* tetragonal ordered Mg2.5Zn0.5Ag2 in P4/mmm, #123: PET-OMat-S (machine-learned potential) (remark: without LO-TO splitting) top zone-centre optical mode 235 cm^-1